Calculated properties

crystal & functional & remark & result \\
\hline
melt-quenched amorphous Hf-Ta-Y-O (cation ratio Hf:Ta:Y = 55:34:11) & r2SCAN+rVV10 & a learned potential made the glass; this method failed its lab check; its conductivities tend to be low & harmonic (Allen-Feldman) thermal conductivity at 600 K 0.959 W/m-K \\
melt-quenched amorphous As-Se-In (35 at.% Se and 17 at.% In, balance As) & r2SCAN+rVV10 & a learned potential made the glass; this method failed its lab check; its conductivities tend to be low & harmonic (Allen-Feldman) thermal conductivity at 100 K 0.152 W/m-K; harmonic (Allen-Feldman) thermal conductivity at 150 K 0.163 W/m-K; harmonic (Allen-Feldman) thermal conductivity at 200 K 0.167 W/m-K; harmonic (Allen-Feldman) thermal conductivity at 250 K 0.169 W/m-K; harmonic (Allen-Feldman) thermal conductivity at 400 K 0.171 W/m-K; harmonic (Allen-Feldman) thermal conductivity at 500 K 0.172 W/m-K \\
amorphous Si88Al12 oxynitride with 37% N & r2SCAN+rVV10 & a learned potential made the glass; this method failed its lab check; its conductivities tend to be low & harmonic (Allen-Feldman) thermal conductivity at 600 K 1.37 W/m-K \\
melt-quenched amorphous Zr-Si-Y-O (cation ratio Zr:Si:Y = 47:29:24) & r2SCAN+rVV10 & a learned potential made the glass; this method failed its lab check; its conductivities tend to be low & harmonic (Allen-Feldman) thermal conductivity at 100 K 0.437 W/m-K; harmonic (Allen-Feldman) thermal conductivity at 150 K 0.602 W/m-K; harmonic (Allen-Feldman) thermal conductivity at 200 K 0.717 W/m-K; harmonic (Allen-Feldman) thermal conductivity at 250 K 0.797 W/m-K; harmonic (Allen-Feldman) thermal conductivity at 400 K 0.928 W/m-K; harmonic (Allen-Feldman) thermal conductivity at 500 K 0.970 W/m-K \\
melt-quenched amorphous Zr-Ti-Hf-Y-O (cation ratio Zr:Ti:Hf:Y = 36:27:22:15) & r2SCAN+rVV10 & a learned potential made the glass; this method failed its lab check; its conductivities tend to be low & harmonic (Allen-Feldman) thermal conductivity at 600 K 1.11 W/m-K \\
melt-quenched amorphous Sb-Te-Ge-Se (26 at.% Te, 10 at.% Ge and 9 at.% Se, balance Sb) & r2SCAN+rVV10 & a learned potential made the glass; this method failed its lab check; its conductivities tend to be low & harmonic (Allen-Feldman) thermal conductivity at 100 K 0.145 W/m-K; harmonic (Allen-Feldman) thermal conductivity at 150 K 0.151 W/m-K; harmonic (Allen-Feldman) thermal conductivity at 200 K 0.153 W/m-K; harmonic (Allen-Feldman) thermal conductivity at 250 K 0.154 W/m-K; harmonic (Allen-Feldman) thermal conductivity at 400 K 0.155 W/m-K; harmonic (Allen-Feldman) thermal conductivity at 500 K 0.156 W/m-K \\
melt-quenched amorphous Se-Ge-Te (24 at.% Ge and 14 at.% Te, balance Se) & r2SCAN+rVV10 & a learned potential made the glass; this method failed its lab check; its conductivities tend to be low & harmonic (Allen-Feldman) thermal conductivity at 100 K 0.116 W/m-K; harmonic (Allen-Feldman) thermal conductivity at 150 K 0.122 W/m-K; harmonic (Allen-Feldman) thermal conductivity at 200 K 0.126 W/m-K; harmonic (Allen-Feldman) thermal conductivity at 250 K 0.127 W/m-K; harmonic (Allen-Feldman) thermal conductivity at 400 K 0.129 W/m-K; harmonic (Allen-Feldman) thermal conductivity at 500 K 0.130 W/m-K \\
melt-quenched amorphous Al-B-Si-O (cation ratio Al:B:Si = 53:40:7) & r2SCAN+rVV10 & a learned potential made the glass; this method failed its lab check; its conductivities tend to be low & harmonic (Allen-Feldman) thermal conductivity at 600 K 1.18 W/m-K \\